Simulation summary

## TiTaSi4 in F222, #22, neutral Ti on the Ta site, 36-site supercell
WC results
electronic density of states near the Fermi level (within about 0.4 eV): 0.282 states/eV per atom

## C1b MnCoSb, Ag-on-Co substitution, sublattice concentration 1/8
PBEsol results
electronic density of states near the Fermi level (within about 0.4 eV): 0.607 states/eV per atom
total spin moment per cell: 26.53 μ_B
largest on-site spin moment: 3.608 μ_B

## Ba3Sr in Fm-3m, neutral Sr-on-Ba antisite (next to 8 Ba), 32-atom cell
SCAN results
electronic density of states near the Fermi level (within about 0.4 eV): 1.357 states/eV per atom

## ordered Sn0.375Ge0.625 in Pmc21, #26
r2SCAN results
electronic density of states near the Fermi level (within about 0.4 eV): 0.052 states/eV per atom

## VZn3 in Pm-3m, #221
PBEsol results
electronic density of states near the Fermi level (within about 0.4 eV): 0.515 states/eV per atom

## Mg2Al5 in I4/mmm, #139, Hg-on-Mg substitution, sublattice concentration 1/10
PBE results
electronic density of states near the Fermi level (within about 0.4 eV): 0.363 states/eV per atom

## HfNbCN in R3m, #160
PBEsol results
electronic density of states near the Fermi level (within about 0.4 eV): 0.316 states/eV per atom

## HfTaC2 in P4/mmm, N substituting for C (next to 2 Hf and 4 Ta), 12.5% N
r²SCAN+rVV10 results
electronic density of states near the Fermi level (within about 0.4 eV): 0.241 states/eV per atom

## TiCuAl4 in I4/mmm, #139, Ge-on-Al substitution, dopant: Ge, 25%
PBE results
remark: doubtful
electronic density of states near the Fermi level (within about 0.4 eV): 0.423 states/eV per atom

## Si3GeSn2 in P3m1, #156, neutral Sn on the Ge site, 24-site supercell
PBE+D3 results
electronic density of states near the Fermi level (within about 0.4 eV): 0.045 states/eV per atom

## NbO in Pm-3m, #221, Sb-on-Nb substitution, dopant: Sb, 16.7%
LAK results
electronic density of states near the Fermi level (within about 0.4 eV): 0.298 states/eV per atom

## Ni2AgSn in R-3m, #166, +1.6% biaxial strain in the (111) plane
r2SCAN results
electronic density of states near the Fermi level (within about 0.4 eV): 0.570 states/eV per atom

## SrAlGe in P-6m2, #187, neutral Al on the Ge site, 24-site supercell
PBEsol results
electronic density of states near the Fermi level (within about 0.4 eV): 0.385 states/eV per atom

## Zr4MoC5 in R-3m, Ta substituting for Zr (site 1 of 2), 1 in 12
r2SCAN results
electronic density of states near the Fermi level (within about 0.4 eV): 0.221 states/eV per atom

## InSb in Cmcm, #63, Cd-on-In substitution (next to 6 Sb), sublattice concentration 1/12
r²SCAN+SOC results
electronic density of states near the Fermi level (within about 0.4 eV): 0.365 states/eV per atom

## PdTeSe in P213, #198
PBEsol results
electronic density of states near the Fermi level (within about 0.4 eV): 0.536 states/eV per atom
mixing energy relative to PdSe2 and PdTe2 in the Pa-3 structure: -3.846 meV/atom

## ScAl2As3 in P-6m2, neutral As vacancy (next to 6 Al), 24-atom cell
PBEsol results
electronic density of states near the Fermi level (within about 0.4 eV): 0.336 states/eV per atom

## trigonal PtBi2 in P31m, #157, Ge-on-Bi substitution (site 2 of 3), sublattice concentration 1/18
WC results
electronic density of states near the Fermi level (within about 0.4 eV): 0.415 states/eV per atom

## NbWS2Se2 in P-6m2, #187
r²SCAN+D3(BJ) results
remark: doubtful
electronic density of states near the Fermi level (within about 0.4 eV): 0.402 states/eV per atom

## IrPt2NiSi4 in Pm
PBE results
electronic density of states near the Fermi level (within about 0.4 eV): 0.270 states/eV per atom

## FeNi6In in P4/mmm, #123, Co-on-Ni substitution (next to 4 In and 8 Ni), dopant: Co, 4.17%
PBEsol results
electronic density of states near the Fermi level (within about 0.4 eV): 0.888 states/eV per atom
spin polarization P close to the Fermi level: -38.67 %
total spin moment per cell: 21.86 μ_B
largest on-site spin moment: 2.754 μ_B

## Nb5Sb4 in I4/m, #87, neutral O interstitial, 27-site supercell
PBE results
electronic density of states near the Fermi level (within about 0.4 eV): 0.516 states/eV per atom

## cuprostibite (Cu2Sb)
PBEsol results
electronic density of states near the Fermi level (within about 0.4 eV): 0.281 states/eV per atom

## NbWCN in Pmma, #51, Mo-on-W substitution, dopant: Mo, 12.5%
PBE results
electronic density of states near the Fermi level (within about 0.4 eV): 0.261 states/eV per atom

## ordered CoNiAs0.5P1.5 in Pmm2, #25
PBE results
electronic density of states near the Fermi level (within about 0.4 eV): 0.601 states/eV per atom

## W2Mo2STe7 in Pm
optB88-vdW results
electronic density of states near the Fermi level (within about 0.4 eV): 0.337 states/eV per atom

## ordered PtS0.5Se1.5 in P3m1, #156, Sb-on-S substitution, sublattice concentration 1/4
PBE+D3(BJ) results
electronic density of states near the Fermi level (within about 0.4 eV): 0.246 states/eV per atom

## TaVWN3 in P-6, Nb substituting for Ta, 16.7% Nb
revTPSS results
electronic density of states near the Fermi level (within about 0.4 eV): 0.561 states/eV per atom

## ordered In0.5Ga0.5Sb in R3m, #160, Pb-on-Ga substitution (site 1 of 2), dopant: Pb, 12.5%
LDA results
electronic density of states near the Fermi level (within about 0.4 eV): 0.107 states/eV per atom

## Nb2SSe3 in P3m1, neutral Nb vacancy (next to 6 Se), 24-atom cell
PBE results
electronic density of states near the Fermi level (within about 0.4 eV): 0.578 states/eV per atom

## CSi2 in P3m1, #156
r2SCAN results
electronic density of states near the Fermi level (within about 0.4 eV): 0.196 states/eV per atom

## Ta3Ge4Si2 in C222, #21
rev-vdW-DF2 results
electronic density of states near the Fermi level (within about 0.4 eV): 0.323 states/eV per atom